Compound; Symmetry; System; Method; Remark; Result
CoO8Cl2; R-3, No. 148; -; rVV10; without LO-TO splitting; highest phonon wavenumber at q = 0 (without LO–TO splitting) 1200 cm-1
Ir2Al8Ge; C2/m, No. 12; -; SevenNet-l3i5 (machine-learned potential); -; V/N 16 A^3/atom
MgCdHg2S4; I-42m; Tl substituting for Cd, 1 in 8; r²SCAN; doubtful: the moment doesn't fit the electron count, so bands are partly filled on this k-mesh; "total spin magnetic moment of the cell 0.750 μB; largest atomic spin magnetic moment 0.154 μB"
ilmenite-type ZnTiO3; R-3; Pd substituting for Zn, 1 in 8; DFT-LDA; -; "total spin magnetic moment of the cell 1.998 μB; largest atomic spin magnetic moment 1.148 μB"
Ta3NbMo2; P4/mmm, No. 123; (110) face, t_film = 4.5 Å; SG4; -; workfunction 4.5 eV
Ag7Cu2; P-3m1, No. 164; (10-10) face, t_film = 9.8 Å; HISS; -; calculated band gap 0.0 eV
Ca2Au2Al; C2/c, No. 15; -; HSE; -; calculated band gap 0.0 eV
Cs3RbS2; P-4m2, No. 115; neutral cesium vacancy (site 3 of 3), supercell size: 24 atoms; PBEsol+D3(BJ); -; "total spin magnetic moment of the cell 0.975 μB; largest atomic spin magnetic moment 0.139 μB"